Calculated properties

monoclinic HfO2 (P21/c), Si-O pair (Si_Hf–O_i), charge -1, spin 1/2, about C1 symmetry by HSE06 (remark: this charge is never the stable one) => total net spin on hafnium atoms -0.02 electrons, total net spin on oxygen atoms 1.01 electrons, total net spin on silicon atoms 0.01 electrons